Simulation summary

[PBEsol] Al4GeSb2Se (space group I-42m): energy of formation = -0.19 eV/atom
[MS0] MgBa2As2 (space group Ibam, orthorhombic) (remark: doubtful: it includes the strain energy of another functional's geometry): energy of formation = -1.16 eV/atom
[LDA] Tl3HgIr4 (space group P4/mmm, tetragonal) (remark: doubtful: it includes the strain energy of another functional's geometry): energy of formation = 0.55 eV/atom
[HSE06] Ga6NP4As (space group P3m1, trigonal): energy of formation = -0.36 eV/atom
[PBEsol] BaSiTe3 (space group C2/m, monoclinic): energy of formation = -0.71 eV/atom
[rev-vdW-DF2] NiSe5SF2 (space group P1, triclinic): energy of formation = -0.51 eV/atom
[LDA] Sn2Pb3Se2Te3 (space group C2/m, monoclinic): energy of formation = -0.37 eV/atom
[r2SCAN] MoHfBa2O6 (space group Fm-3m, cubic) (remark: doubtful: a missing or small moment may come from starting with too little spin, or none): energy of formation = -3.15 eV/atom
[MACE-MPA-0 (machine-learned potential)] CaRuN3 (space group Cmcm): energy of formation = -0.23 eV/atom
[HSE06] TaCr3Cu2S8 (space group R-3m, rhombohedral) (remark: not the ground state): energy of formation = -0.96 eV/atom
[r2SCAN+rVV10] ScSbTe3 (space group Cmc21, orthorhombic) (remark: doubtful: it includes the strain energy of another functional's geometry): energy of formation = -0.76 eV/atom
[rMS-RPBEl] Ti7Ag (space group Fm-3m, cubic): energy of formation = 0.08 eV/atom
[MACE-MPA-0 (machine-learned potential)] CdAg8 (space group I4/mmm, tetragonal): energy of formation = -0.02 eV/atom
[PBEsol] CoGe2 (space group I4/mcm, tetragonal): energy of formation = -0.22 eV/atom
[PET-OMat-S (machine-learned potential)] ordered ScP0.5Sb0.5 (space group P63/mmc, hexagonal): energy of formation = -1.21 eV/atom
[MACE-MPA-0 (machine-learned potential)] Ni2Co3 (space group R-3m, rhombohedral): energy of formation = 0.01 eV/atom
[PBEsol] InHgAgTe3 (space group Cm, monoclinic), Cm chemical order, 57% hetero-pairs: energy of formation = -0.18 eV/atom
[MS0] CrWZrC (space group P-6m2, hexagonal) (remark: doubtful: it includes the strain energy of another functional's geometry): energy of formation = 0.23 eV/atom
[r2SCAN+D3(BJ)] CBr2OS (space group P21/c): energy of formation = -0.45 eV/atom
[rev-vdW-DF2] SnPt4S3Se7 (space group P3m1): energy of formation = -0.38 eV/atom
[LDA] NbMo (space group Pm-3m): energy of formation = -0.13 eV/atom
[HSE06] Sr3GeH2 (space group Cmcm, orthorhombic): energy of formation = -0.54 eV/atom
[r2SCAN+D3(BJ)] Sn2Zr2S5Se3 (space group P3m1, trigonal): energy of formation = -1.13 eV/atom
[MACE-MPA-0 (machine-learned potential)] ordered Hf0.75Ti0.25P (space group P2/c, monoclinic): energy of formation = -1.22 eV/atom